DFT-r2SCAN gives BiAg3S3 (R-3, no. 148) an occupied S 3p band centre relative to the VBM of -2.81 eV.

r2SCAN+rVV10 predicts that SnNa2Cs3P3 (Cmce, no. 64) has an occupied P 3p band centre relative to the VBM of -1.10 eV.

r2SCAN+rVV10 gives Pb3Rb2I8 (C2/m, no. 12) an occupied I 5p band centre relative to the VBM of -1.18 eV.

r2SCAN+rVV10 gives Hg2LaRbBr8 (P-1, no. 2) an occupied Hg 5d band centre relative to the VBM of -5.74 eV, a 4p-projected electron count per Br site in the occupied bands of 5.5 and an occupied Br 4p band centre relative to the VBM of -1.43 eV.

r2SCAN+rVV10 predicts that HgLa2I6 (P-31m, no. 162) has an occupied I 5p band centre relative to the VBM of -2.49 eV.

r2SCAN+U+rVV10 predicts that CrTl3Na3Br8 (C2/m, no. 12) has an occupied Br 4p band centre relative to the VBM of -2.77 eV.

r2SCAN+rVV10 gives Li2CsSbS4 (I-42m, no. 121) an occupied S 3p band centre relative to the VBM of -1.34 eV.

r2SCAN+rVV10 predicts that Ba3TlBr7 (Cmcm, no. 63) has an occupied Br 4p band centre relative to the VBM of -1.53 eV.

DFT-r2SCAN predicts that VGaSe3 (Pnma, no. 62) has an occupied Se 4p band centre relative to the VBM of -2.73 eV.

DFT-r2SCAN predicts that AgSbS2 (Fdd2, no. 43) has an occupied S 3p band centre relative to the VBM of -3.61 eV.

r2SCAN+rVV10 predicts that Tl4CsCl5 (Immm, no. 71) has an occupied Cl 3p band centre relative to the VBM of -1.98 eV.

r2SCAN+rVV10 predicts that SnCaBaCl6 (P-31c, no. 163) has an occupied Cl 3p band centre relative to the VBM of -2.38 eV.

DFT-r2SCAN gives LaZn3P3 (Pnma) an occupied P 3p band centre relative to the VBM of -2.79 eV.

r2SCAN+rVV10 gives Pb2Tl2KBr7 (Imm2, no. 44) an occupied Pb 6s band centre relative to the VBM of -6.84 eV, a 6p-projected electron count per Pb site in the occupied bands of 1.4, a 4p-projected electron count per Br site in the occupied bands of 5.4 and an occupied Br 4p band centre relative to the VBM of -1.93 eV.

r2SCAN+rVV10 gives Np2LiRb3Se6 (C2/m, no. 12) an occupied Se 4p band centre relative to the VBM of -1.48 eV.

r2SCAN+rVV10 predicts that AgGeTe3 (Cc, no. 9) has an occupied Te 5s band centre relative to the VBM of -11.08 eV, a 5p-projected electron count per Te site in the occupied bands of 4.2 and an occupied Te 5p band centre relative to the VBM of -2.67 eV.

r2SCAN+U predicts that NaBaPuCl6 (P-31c) has an occupied Cl 3p band centre relative to the VBM of -2.66 eV.

r2SCAN+rVV10 gives GaAgGe2Se6 (Cc, no. 9) an occupied Ge 4s band centre relative to the VBM of -9.58 eV, a 4p-projected electron count per Ge site in the occupied bands of 2.3, a 4p-projected electron count per Se site in the occupied bands of 4.4 and an occupied Se 4p band centre relative to the VBM of -2.50 eV.

r2SCAN+rVV10 predicts that Ag2TlCsCl4 (I222, no. 23) has an occupied Ag 4d band centre relative to the VBM of -2.74 eV, a 3p-projected electron count per Cl site in the occupied bands of 5.6 and an occupied Cl 3p band centre relative to the VBM of -2.64 eV.

r2SCAN+rVV10 predicts that UI2Cl (Cmcm, no. 63) has an occupied Cl 3p band centre relative to the VBM of -4.86 eV.

DFT-r2SCAN gives InZnLiCl6 (P-31c, no. 163) an occupied Cl 3p band centre relative to the VBM of -1.39 eV.

r2SCAN+rVV10 gives AgGdSrTe2Se (Cmcm, no. 63) an occupied Te 5s band centre relative to the VBM of -10.64 eV, a 5p-projected electron count per Te site in the occupied bands of 4.9, an occupied Te 5p band centre relative to the VBM of -2.06 eV, a 4p-projected electron count per Se site in the occupied bands of 4.9 and an occupied Se 4p band centre relative to the VBM of -2.84 eV.

r2SCAN+rVV10 predicts that CrSbS3 (Pnma) has an occupied S 3p band centre relative to the VBM of -3.16 eV.

r2SCAN+rVV10 predicts that BiNa2KI6 (C2, no. 5) has an occupied I 5p band centre relative to the VBM of -0.97 eV.